Calculated properties

formula  functional  result
dolerophanite (Cu₂O(SO₄))  r²SCAN  gain of a non-collinear order over the lowest collinear one 0.0 meV per magnetic atom; gain of a non-collinear order with the crystal held 0.6 meV per magnetic atom; gain of a non-coplanar order over the lowest flat or collinear one 0.0 meV per magnetic atom; gain of the lowest order found, collinear or not, over the try's own 0.0 meV per magnetic atom; net moment per magnetic atom with spins free to turn 0.00 μB; magnetisation with spins free to turn 0.00 T
antiperovskite Mn₃PtN  r²SCAN  gain of a non-collinear order over the lowest collinear one 12.9 meV per magnetic atom; gain of a non-collinear order with the crystal held 13.4 meV per magnetic atom; gain of a non-coplanar order over the lowest flat or collinear one 0.0 meV per magnetic atom; gain of the lowest order found, collinear or not, over the try's own 42.1 meV per magnetic atom; angle between the nearest spins that lie on no one line 91 °; net moment per magnetic atom with spins free to turn 0.00 μB